Calculations on a complex of a Ge-on-Si substitution and a C-on-Si substitution (GeSi–CSi) in beta-silicon nitride (charge -1, spin 1/2, about C1 symmetry, nucleus: Ge with 4 N at 1.81 to 1.88 Å, part of the defect, 3.02 Å from the atom with the most spin) with PBEsol on HSE06 geometries yield a ⁷³Ge NQCC (eQV_zz/h) of 14.5 MHz and a Voronoi spin population of the atom of 0.053 electrons.

With r2SCAN on HSE06 geometries, we obtain for Cu on Ge's site in rutile GeO2 (P42/mnm) (charge 0, spin 3/2, about Cs symmetry, nucleus: Ge with 6 O at 1.82 to 1.97 Å, 2.95 Å from the atom with the most spin) a ⁷³Ge NQCC (eQV_zz/h) of 20.1 MHz and a Voronoi spin population of the atom of -0.008 electrons.

With r2SCAN on HSE06 geometries, we obtain for a complex of a Hf-on-Al substitution and a Ge-on-Al substitution (HfAl–GeAl) in wurtzite aluminum nitride (charge -1, spin 1/2, about Cs symmetry, nucleus: Ge with 3 N at 1.99 to 2.00 Å and 1 Hf at 2.59 Å, part of the defect, 2.59 Å from the atom with the most spin) a ⁷³Ge NQCC (eQV_zz/h) of 58.4 MHz and a Voronoi spin population of the atom of 0.166 electrons.

Calculations on a complex of a Ge-on-Al substitution and a Cl-on-O substitution (GeAl–ClO) in alpha-alumina (R-3c) (charge +1, spin 1/2, about C1 symmetry, nucleus: Ge with 5 O at 1.83 to 2.21 Å and 1 Cl at 2.38 Å, part of the defect and with the most spin) with r2SCAN on HSE06 geometries (remark: this charge is never the stable one) yield a ⁷³Ge NQCC (eQV_zz/h) of 34.7 MHz and a Voronoi spin population of the atom of 0.387 electrons.

With PBEsol on HSE06 geometries, we obtain for a complex of substitutional N and substitutional Ge (NC–GeC) in diamond (carbon) (charge 0, spin 1/2, about Cs symmetry, nucleus: Ge with 1 N at 1.73 Å and 3 C at 1.77 to 1.79 Å, part of the defect, 2.69 Å from the atom with the most spin) a ⁷³Ge NQCC (eQV_zz/h) of -52.2 MHz and a Voronoi spin population of the atom of 0.004 electrons.

With DD-PBE0 on HSE06 geometries, we obtain for a complex of H at an interstitial site and a Ge-on-La substitution (H_i–Ge_La) in hexagonal lanthanum oxide (P-3m1) (charge +1, spin 1/2, about Cs symmetry, nucleus: Ge with 4 O at 1.86 to 1.93 Å, part of the defect and with the most spin) (remark: this charge is never the stable one) a ⁷³Ge NQCC (eQV_zz/h) of 27.5 MHz and a Voronoi spin population of the atom of 0.340 electrons.